First-principles data

The As primary knock-on atom (PKA) in GaInAs₂ (CuAu-ordered zinc blende lattice, site with 2 Ga and 2 In neighbours, 144-atom simulation cell at 0 K, 9.95 eV recoil launched about 3° from [1-11] and 5° from the nearest bond direction, its line passing 0.2 Å from the Ga atom 2.5 Å in front, single trajectory) was studied in r²SCAN (remark: not checked against measurements), where its excess energy of the relaxed damaged cell over the undamaged cell equals 4.66 eV.
Within HSE06 on r2SCAN geometries, an O atom (bonded to 1 In and 3 Zn; to 1 In and 2 Zn without the defect; 2.71 Å from the defect) at interstitial H (charge +1; as a hydroxyl; nearest metals Zn at 2.2 Å, Zn at 2.4 Å, Zn at 2.6 Å, Zn at 2.7 Å and In at 2.8 Å) in amorphous In-Zn-O with In:Zn = 1:5 (remark: such values missed their lab check; a learned potential made the glass) is found to have an oxygen-17 quadrupolar coupling C_Q of 2.53 MHz.
Within PBE0-D3(BJ)/SMD//B3LYP-D4, the Zr-N bond-breaking reaction in wet etching of an oxidized zirconium nitride surface (modeled as the cluster Zr(OH)₃-NH₂) by aqueous H₃PO₄ (3 additional explicit H₂O, etchant at 1 mol L⁻¹, path starting with binding of the new group at the metal center) (remark: this method missed its lab check; includes the metal's uptake of water; the metal may hold too few waters) is found to have a ΔG‡(TS1) vs. separated reactants (Zr–O formation, 25 °C) of -81.4 kJ/mol.
gaseous TeMe2 (name: dimethyltellurium) was studied in binary-encounter-Bethe (BEB) theory on Hartree-Fock orbitals with an ωB97M-V threshold (remark: this method missed its lab check), where its peak value of the total electron ionisation cross-section Q_ion equals 11.5 Å².
the conversion of adsorbed HCOOH to adsorbed COOH plus adsorbed hydrogen on Ru(0001) covered beforehand by 1.3 hfac per nm² (1.59 nm² cell, hfac: hexafluoroacetylacetonate) was studied in optB88-vdW//rev-vdW-DF2 (remark: the same calculation in rev-vdW-DF2 missed its lab check on clean surfaces' barriers; the clean surface's cell may differ in width), where its ETS(covered) − ETS(clean), both relative to the gas phase equals -0.14 eV.
Interstitial Ni at the As core of the 60° perfect dislocation in GaAs in F-43m (Burgers vector 1/2⟨110⟩, line along ⟨110⟩, glide plane (111), core structure: glide set, with a 5/7 ring and a single period, one defect per 16.0 Å of line) was studied in HSE06 on r2SCAN geometries (remark: not checked against measurements), where its most stable charge state at the dislocation core with the Fermi level at mid-gap equals 0.00 e, its stable q (bulk site, EF − EV = Eg/2) equals 0.00 e, its core-site defect level (+1/0) above bulk Ev equals 0.68 eV and its Fermi level above the bulk VBM at which the defect in the bulk changes between charge states +1 and 0 equals 0.60 eV.
ZrO₂:Lu (Pca2₁, 6.25% cation-site substitution, 1.56% of O sites vacant for charge balance) ((111) film, +2% biaxial strain, one Zr₃₀Lu₂O₆₃ SQS, lowest-barrier unconstrained switching path found, 32 f.u.) was studied in r2SCAN+rVV10 (remark: not checked against measurements), where its transition-state energy for polarization switching, relative to the initial polar state equals 12.6 meV per formula unit.
Within DD-PBE0 on HSE06 geometries, the Al–Ca complex (Al_Ga–Ca_Ga) in monoclinic Ga₂O₃ (charge 0, spin 1/2, on the Ga site with 6 O at a mean 2.00 Å and the Ga site with 6 O at a mean 2.00 Å, about C1 symmetry, nucleus: Ga with 4 O at 1.83 to 1.87 Å, 4.19 Å from the atom with the most spin) is found to have a nuclear quadrupole coupling constant (NQCC) of gallium-69 of 14.9 MHz and a spin-up minus spin-down electron count in the atom's Voronoi cell of 0.001 electrons.
The C–La complex (C_O–La_Hf) in m-HfO₂ (4-coordinate O site, mean O–Hf bond length 2.20 Å, spin-only moments 0 μB (charge -1) and 1 μB (charge -2), charge -2 in a higher-lying local minimum) was studied in HISS (remark: a lower electronic state was found; such values missed their lab check), where its Franck–Condon relaxation energy in charge state -1 after a vertical transition from charge state -2 equals 2.16 eV, its electron–phonon coupling strength (Huang–Rhys factor) in charge state -1, from the geometry of charge state -2 equals 52, its ħω_eff, charge state q = -1, along the -1/-2 configuration coordinate equals 39 meV and its ħω_eff, charge state q = -2, along the -1/-2 configuration coordinate equals 29 meV.
Within HISS, a near-interface Si vacancy, ZrO₂/SiO₂ on (001) Si (4-fold Si-coordinated site in Si, 7.2 Å away from interface 1, where the upper Si(001) face meets SiO₂) (remark: one site in one model; a nearby site is lower; a lower state of another sort isn't counted; the same calculation in HSE06 missed its lab check) is found to have an effective correlation energy U_eff at charge state +1 of 0.59 eV.
O-deficient site (V_O) with 2 H added, close to the a-HfO₂/a-SiO₂ interface (at a depth of 1.2 Å in amorphous HfO₂ from interface 1) was studied in r²SCAN (remark: one site in one model; a nearby site is lower; a lower state of another sort isn't counted; a lower structure may be missing; not checked against measurements), where its binding energy, positive = bound, referenced to 2 separate H interstitial atoms 3.8 Å into the amorphous HfO₂, at EF = E_mid(a-HfO₂) equals -0.57 eV.
Se on O's site in rhombohedral BaTiO3 in R3m was studied in DD-RSH-CAM, where its shortest Se–O bond length, q = +4 equals 1.75 Å, its off-center displacement of Se (charge state +4) equals 1.06 Å, its shortest Se–O bond length, q = +2 equals 1.84 Å, its off-center displacement of Se (charge state +2) equals 0.27 Å, its shortest Se–Ti bond length, q = 0 equals 2.35 Å and its off-center displacement of Se (charge state 0) equals 0.08 Å.
Within r2SCAN on HSE06 geometries, Sb on La's site in hexagonal La2O3 in P-3m1 (charge -1, spin 1/2, about Cs symmetry, nucleus: La with 7 O at 2.34 to 2.77 Å, 4.03 Å from the atom with the most spin, mean of 2 alike) (remark: this charge is never the stable one; the isotropic part lacks core polarization) is found to have an A_iso(¹³⁹La) of 25.2 MHz and an anisotropic ¹³⁹La hyperfine coupling constant b (A∥ = a + 2b) of 3.03 MHz.
initially clean Cu(100) after adsorption of 23.7 F atoms per nm² (A = 1.01 nm² per surface cell) was studied in r2SCAN+rVV10 (remark: a rebuilt layer, which a real surface needn't reach), where its ⟨Q_Bader⟩ for added F bound to 3 Cu, the highest of which is more than 0.6 Å above it equals -0.73 e and its average d(F–Cu) (added F bound to 3 Cu, one or more of which sit over 0.6 Å above it) equals 2.071 Å.
Within HSE, the Cd–S complex (Cd_Ga–S_N) in hexagonal GaN (lowest-energy configuration for each charge state) (remark: not checked against measurements) is found to have a (0/+) thermodynamic transition level above the valence band edge of 0.11 eV, a ∂(ε(+1/0) − E_VBM)/∂P of -3 meV/GPa and a ∂(E_CBM − ε(+1/0))/∂P of 41 meV/GPa.
Within LAK on r2SCAN geometries, bulk AlP (F-43m) in which 1.56% of the aluminum sites are occupied by magnesium (impurity density 3.8×10²⁰ cm⁻³) (neutral dopants in a periodic supercell, undoped r2SCAN lattice parameters, without SOC) (remark: not checked against measurements) is found to have a doped-to-undoped band velocity ratio at the Fermi surface, corrected for supercell band folding of 0.83, a retained spectral weight (unfolded band, Fermi surface) of 73 %, a Mg contribution to the band at the Fermi level of 1.2 % and a contribution of the replaced host atom to the band at the Fermi surface before doping of 0.3 %.
CF₂C(O)CC(CF₃)O adsorbed on Al/Cu-terminated θ-CuAl₂(101) was studied in rev-vdW-DF2, where its q_ads (Bader) equals -2.46 e, its Δφ on adsorption at 1.88 nm² per adsorbate equals 0.46 eV and its ω_max of the adsorbate (harmonic) equals 1496 cm^-1.
Al₃Ta in I4/mmm (D0₂₂ structure, isotropic pressure of 8 GPa) was studied in r²SCAN, where its unit-cell parameter a equals 3.770 Å and its lattice parameter c equals 8.349 Å.
A free-standing (111) nanofilm (thickness 0.68 nm) of AlSc in Pm-3m (7 atomic layers, Al-terminated on both sides, T = 300 K, transport along [10-1]) was studied in RPBE on rescaled r2SCAN geometries (remark: not checked against measurements), where its Sharvin conductance per unit width equals 3.17 G₀/nm, its ballistic electrical conductance divided by cross-section area equals 0.357 ×10¹⁵ S/m², its ballistic G/A as a fraction of the bulk value equals 0.920 and its conductivity relative to bulk at the same constant relaxation time equals 0.623.
Within r2SCAN+rVV10, octafluorocyclobutane adsorbed on hydroxylated bixbyite In2O3(111), with 3.4 bridging OH per nm² (adsorbed as the whole molecule, 0.56 per square nanometre) (remark: not checked against measurements) is found to have an Ead (negative values indicate attraction to the surface) of -0.55 eV.
Within r²SCAN, vanadium at the Si position paired with a C self-interstitial in 4H-SiC (4H structure, net charge +3, Cs-symmetric geometry) is found to have a ⟨d(C–C)⟩ over 2 C neighbors of the defect C of 1.411 Å and a total spin magnetic moment of 0 μB.
Within ωB97M-V/SMD//B3LYP-D4, cleavage of the Si-Si linkage in the Si cluster model SiH₃-SiH₃ by H2O in aqueous solution (no extra explicit waters, [etchant] = 1 mol/L, direct path with no adduct formed) (remark: this method missed its lab check) is found to have a free energy of activation ΔG_act (25 °C, max. rise from reactants or any prior minimum) of 174.1 kJ/mol and a log10 of the per-bond transition state theory rate in s⁻¹ at 25 °C in pure H2O of -17.7.
Pt_2 cluster on the bare buckled-dimer Ge(100) surface in its p(2×2) cell (putative global minimum, including any reaction with the surface) was studied in HSE06+D3(BJ)//r2SCAN+rVV10 (remark: the same calculation in r2SCAN+rVV10 missed its lab check; may include a change of the surface itself; an atom lies within the surface; it reacts with the surface, and a lower structure may well be missing), where its cluster binding energy per atom vs. separated adatoms on the surface (positive = bound) equals 0.18 eV.
Within HSE, Os on Ti's site in tetragonal SrTiO3 in I4/mcm (charge +1, spin 3/2, about C1 symmetry, nucleus: O with 1 Os at 1.93 Å, 1 Ti at 2.06 Å and 2 Sr at 2.73 to 2.75 Å, 1.93 Å from the atom with the most spin) (remark: some of the distortion may be the host's own) is found to have an a_iso(¹⁷O) of -3.29 MHz, an axial component of the ¹⁷O hyperfine tensor, (A∥ − A_iso)/2 of 4.63 MHz, a ¹⁷O quadrupole coupling constant of -4.18 MHz, an electric field gradient asymmetry parameter of 0.01, a spin-up minus spin-down electron count in the atom's Voronoi cell of 0.167 electrons and a s-projected spin magnetization within the atom's PAW sphere of 0.002 electrons.